First-principles data

RPBE predicts that the interstitially C-doped (101)[010] STGB in theta-phase CuAl2 (areal solute density 1.08 atoms/nm²) (remark: not checked against measurements; a lower structure of the clean boundary exists) has a lowest segregation energy relative to the same kind of site in bulk CuAl2 (negative if bound) of -0.62 eV.

DFT (PBEsol) gives manganese-doped ZrO2 in the polar Pca2_1 phase, Mn on 9.38% of cation sites with compensating V_O on 4.69% of O sites (cell relaxed to zero stress, single Zr29Mn3O61 SQS, all units switched together through Pbcm, oxygen penetrating the cation planes) (remark: the same calculation in r2SCAN+rVV10 missed its lab check; a more distorted form of the stress-free polar phase is lower; real films switch at far lower fields) a homogeneous-switching coercive field from the path's steepest slope, forward of 16.9 MV/cm and a backward intrinsic coercive field (maximum-slope estimate from the switching path) of 11.7 MV/cm.

PBEsol on HSE06 geometries predicts that a substitutional C impurity neighboring a substitutional Pt impurity in Si (silicon) (charge -1, spin 1/2, about Cs symmetry, nucleus: Pt with 1 C at 2.19 Å and 3 Si at 2.34 to 2.40 Å, part of the defect and with the most spin) (remark: transition-metal guests' couplings missed their lab check; the orbital term is left out, and may be large) has an anisotropic ¹⁹⁵Pt hyperfine coupling constant b (A∥ = a + 2b) of 144 MHz.

r2SCAN+rVV10 predicts that a single Ni adatom on suspended single-layer 1H-MoS2 containing one S vacancy in its upper face, at 6% biaxial tension (transition state for permeation through the layer) has an energy cost of deforming the sheet of 1.37 eV.

r2SCAN+rVV10//rev-vdW-DF2 predicts that CH3CHCH2(ads) → CH3CHCH(ads) + H(ads) on the W(110) surface (remark: the same calculation in rev-vdW-DF2 missed its lab check) has a forward barrier E_a,fwd, referenced to the adsorbed reactant of 0.30 eV and an energy of the activated complex relative to the reactant in the gas phase of -1.89 eV.

r2SCAN meta-GGA gives an O atom (bonded to 4 Zn; to 1 In and 3 Zn without the defect; 3.00 Å from the defect) at an O vacancy (charge 0; the missing O was bonded to 1 In and 3 Zn; nearest metals In at 1.7 Å, Zn at 1.8 Å, Zn at 1.9 Å, Zn at 2.3 Å and Zn at 3.4 Å) in amorphous indium-zinc oxide (1:3 In:Zn) (remark: such values missed their lab check; a learned potential made the glass) a C_Q(¹⁷O) of -2.63 MHz and an asymmetry parameter η of the electric field gradient tensor of 0.81.

BEEF-vdW on rev-vdW-DF2 geometries gives an ordered monolayer of the thiol C2H6S (R-SH → RS* + ½ H2, R = ethyl) on bare Cu(100) (4.51 molecules per nm², 2 per cell) (remark: not checked against measurements) a surface work function prior to functionalisation of 4.73 eV.

r2SCAN + transition-state theory with a kT/h prefactor predicts that O-vacancy defect near the interface of an amorphous SiO2 film on amorphous InGaZnO4 (5.9 Å into the amorphous SiO2 from interface 2, total charge 0, reaction: Si-Si + H2O → Si-OH + H-Si) (remark: one path at one site in one model; not checked against measurements) has a log10 k_f (k_f in s⁻¹, ZPE-corrected) at 125 °C of -8.9, a log10 k_f (k_f in s⁻¹, ZPE-corrected) at 400 °C of 0.2, a base-10 logarithm of the reverse rate constant (s⁻¹) including zero-point energy at 125 °C of -9.3 and a base-10 logarithm of the reverse rate constant (s⁻¹) including zero-point energy at 400 °C of 0.0.

harmonic transition-state theory on RPBE//rev-vdW-DF2 predicts that the surface reaction Ni(CH3N(CH3)CH2CHN(CH3)CH3)Cl2(ads) → NiCl2(ads) + CH3N(CH3)CH2CHN(CH3)CH3(ads) on Si-terminated NiSi2(111) (remark: the path may rise further; only an estimate, as no saddle converged) has a log10 of the forward rate constant in s⁻¹ at 200 °C of 12.3, a log10 of the forward rate constant in s⁻¹ at 300 °C of 12.3, a log10 of the forward rate constant in s⁻¹ at 400 °C of 12.3 and a log10(k_rev/s⁻¹) at 300 °C, per site at unit coverages of -2.5.

scalar-relativistic r2SCAN gives the Ca + Pb system (two neutral atoms in free space) (lowest electronic state obtained, classical binary collision, repulsive part of the potential only, energy in the centre-of-mass frame) (remark: not checked against measurements) a transport cross-section σ_tr at E = 100 eV of 5.04 Å², a transport cross-section σ_tr at E = 300 eV of 3.03 Å², a transport cross-section σ_tr at E = 1000 eV of 1.62 Å² and a transport cross-section σ_tr at E = 3000 eV of 0.840 Å².

PBEsol ΔSCF on r2SCAN+rVV10 geometries predicts that a C atom (in C2H6GaO; bonded to 2 H, C and Ga) of the adsorbed product of the step O-GaEt2* + H2O → O-GaEt(OH)* + C2H6 (earlier: GaEt3 binds at O-H and loses Et as C2H6) on SiO2(101) (α-cristobalite, single SiOH: 4.9 nm⁻²) (θ = 0.61 nm⁻²) (remark: not checked against measurements; the product may have lower forms) has a core-level C 1s binding-energy shift (relative to C bonded to 2 H, C and Ga in gaseous GaEt3) of 0.48 eV.

r2SCAN+rVV10 gives the etch step *MoI2 + *I → MoI3(g) (the Mo is an adatom, and takes I from the terrace) on Mo(110) with 0.9 I/nm² on the terrace (surface unit cell of 1.12 nm²) (remark: not checked against measurements) a barrier height of 0.37 eV and a reverse activation energy from the adsorbed products of 0.03 eV.

optB88-vdW//rev-vdW-DF2 predicts that Si3H8_ads + F_ads → SiH3SiH2SiH2_ads + HF_ads over PtSi(011) with Si termination (cell axes b < a < c) (remark: not checked against measurements) has a reaction energy with each species adsorbed separately of 0.92 eV.

PBEsol on r2SCAN+rVV10 geometries predicts that an isolated slab with 8 metal-atom layers built from bulk ferroelectric Pca21 ZrO2 in the (011) orientation (polar c axis, coverage of 1 HF per 38 Å² on each face) (remark: not checked against measurements; it may have no barrier to the lower form; sensitive to the arrangement of H; only metastable) has a vacuum level on the side the polarization points toward minus that on the opposite side of -1.64 eV.

LAK predicts that CsCl-type CaPd in Pm-3m (r2SCAN structure) has a Fermi velocity averaged over the Fermi surface of 8.16 ×10⁵ m/s.

RPBE predicts that a 3-atom Ni cluster on θ-TaN(0001) with a full layer of NH in the sites of the next N (adsorption only, no surface reaction) (remark: the same calculation in r2SCAN+rVV10 missed its lab check; a much lower form may have been missed; rests on an intact structure that is metastable against reacting with the surface; an idealized termination) has an energy of the heaped or upright form less the flat-lying form of -1.39 eV.

LAK on r2SCAN geometries gives an H atom (of a hydroxyl; nearest O at 0.971 and 2.10 Å; its O has Ga at 2.01 Å (which has 5 O), In at 2.21 Å (7 O), In at 2.46 Å (6 O)) at interstitial H (charge -1; as a hydroxyl; nearest metals Ga at 2.7 Å, Zn at 2.7 Å, In at 2.9 Å, In at 2.9 Å and In at 3.1 Å) in In-Ga-Zn oxide (amorphous, 2:2:1 metal atomic ratio) (remark: such values missed their lab check, which had only other elements; a learned potential made the glass; metals trap two of the electrons, and in HSE06 such forms are almost never as stable as charge +1) a ²H C_Q of 0.277 MHz and an asymmetry parameter η of the electric field gradient tensor of 0.04.

harmonic transition-state theory on rev-vdW-DF2 gives CH2C(CH)C(CH2)CH2* dissociation to CH2C(CH2)C(CH)CH* + H* over the Ru/Si-terminated CsCl-type RuSi(110) slab (remark: this method missed its lab check on barriers; the surface itself rearranges) a log10(k_rev/s⁻¹) at 300 °C, per site at unit coverages of 7.9.

harmonic transition-state theory on RPBE//rev-vdW-DF2 gives the reaction Si2H6* → 2 SiH3* on Si-terminated tetragonal MoSi2(112) precovered with 12.1 O per nm² (1.24 nm² cell) (remark: the surface itself rearranges; the layer has a lower arrangement that the search missed; the layer rearranges into a lower form than its reference; may include a further rebuilding of the surface; only an estimate, as no saddle converged) a log10 of the forward rate constant in s⁻¹ at 200 °C of -16.8, a log10 of the forward rate constant in s⁻¹ at 300 °C of -11.8, a log10 of the forward rate constant in s⁻¹ at 400 °C of -8.3 and a log10(k_rev/s⁻¹) at 300 °C, per site at unit coverages of -4.0.

scalar-relativistic MP2 gives an isolated pair of neutral V and Mn atoms (lowest electronic state found, head-on collision, by centre-of-mass energy) (remark: not checked against measurements; far from CCSD(T), as second order isn't enough) a minimum interatomic separation R_min in a collision at 30 eV of 1.039 Å.

ωB97X-D3(BJ) predicts that the product complex of the gas-phase reaction Si(CH3)3(NHSi(CH3)3) + Si(OH)(OSiH3)3 → Si(CH3)3(OSi(OSiH3)3) + Si(CH3)3(NH2) (singlet; second reactant: a molecular model of a lone silanol; surface modeled: silica) has a Si-N bond length (bond that breaks during the reaction) of 4.16 Å, a Mayer bond order of the Si–N bond broken in the reaction of 0.00, a H-O bond length (bond that breaks during the reaction) of 2.15 Å, a Mayer bond order of the H–O bond broken in the reaction of 0.03, a r(Si–O) for the bond made in the reaction of 1.66 Å and a MBO of the Si–O bond that forms in the reaction of 1.00.

r2SCAN+rVV10 gives wurtzite AlN co-doped with Ca (4.17% of cation sites) and Ti (4.17% of cation sites) (zero pressure, single Al44Ca2Ti2N48 SQS realization, uniform (no nucleation or domain walls) switching through the layered hexagonal structure) (remark: not checked against measurements) a polarization switching barrier of 202.5 meV per formula unit, an energy of the polarization-reversed state with respect to the starting state, for a fixed dopant arrangement of 5.0 meV per formula unit and a ferroelectric polarization P_s along c, half of the total reversal 2P_s of 130.9 μC cm⁻².

ωB97M-V//r2SCAN+rVV10 gives the ligand transfer F* + SiCl2(CH3)2 → Cl* + SiFCl(CH3)2, which hands Cl to a top Al atom (originally bonded to 3 O and 3 F) on (0001) surface of fluorinated α-Al2O3, 15.3 F atoms/nm² (surface unit cell of 1.37 nm²) (remark: not checked against measurements) a reactant adsorption energy before reaction (negative means binding) of -0.35 eV and a ΔE_rxn (separated reactants → separated products, lowest-energy surface configuration found) of 0.61 eV.

LAK predicts that a V_O defect in the TiN(001)–m-ZrO2(010)–TiN(001) sandwich (d = 2.0 Å from the electrode's outermost plane, interface 2, 1 Ti + 2 Zr coordination, 9.2×10¹³ cm^-2) (remark: one site in one model; includes a wider rearrangement of the stack; not checked against measurements) has an E_form (E_F = electrode Fermi level, μ referenced to molecular O2) of 5.16 eV, a scavenging energy to move this site's O into the electrode (negative if favourable) (on an inner site of the electrode's N in its middle plane, which is pushed towards the interface or into it) of 6.80 eV, a ΔE(O at this site + existing V_N in electrode → O on the N site), negative if downhill of 0.69 eV and an O transfer energy from this site to the nearer interface (negative = favourable) of -0.60 eV.